Compound  Symmetry  Functional  Free-carrier plasma energy without interband screening [eV]  First (lowest) plasmon energy [eV]  Percentage of solar radiation absorbed by an opaque slab [%]  T_vis of a 10 nm film [%]  Mean interband ε″ (800–2500 nm)
Ni1 Pt1 Ta1 Zn1  F-43m  r²SCAN  4.14  15.81  46  21  32